Computed values

AcPd2Bi2 (No. 11) by r²SCAN+rVV10 → theoretical density 11.26 g/cc, energy above the lowest-energy combination of other phases -15 meV atom⁻¹, atomisation energy per atom 4.32 eV atom⁻¹, electronic density of states at the Fermi level N(EF) 0.43 per eV per atom
ScAlCO (No. 186) by r²SCAN, without spin-orbit coupling, at 300 K → m*_DOS,e 1.98 m₀, hole density-of-states effective mass 1.85 m₀
In2Sb2Se5 (P-3m1) by r²SCAN+rVV10, from the optical spectrum → ħω_p (Drude) 1.81 eV
Nd5AlSe4 (I4/m) by r²SCAN+rVV10 (remark: 4f moments left out) → net magnetic moment μ 0.0 Bohr magnetons per atom
C5A3 (C5A3) by Boltzmann equation in the hybrid HSE06 → HSE06 BTE fraction of phonon thermal conductivity arising from intermode tunneling at 300 K 31.90 %, average phonon linewidth-to-frequency ratio at 300 K from the Boltzmann transport equation with HSE06 2.44 %
TiNiIr2 (No. 123), pair: Ir Ni by a learned potential → minimum MLIP antisite pair formation energy (cells relaxed with the MLIP, not with DFT) 0.10 eV, machine-learned potential energy difference, lowest competing ordering minus the given structure, in cells relaxed by that potential and not by DFT (smallest cells, or any size if clearly below that structure) -5 meV atom⁻¹
Ce3Al (No. 221) by r²SCAN → bulk modulus B 38 GPa
CuCo4InTe8 (No. 216) by HSE06 → theoretical minimum direct band gap 0.56 eV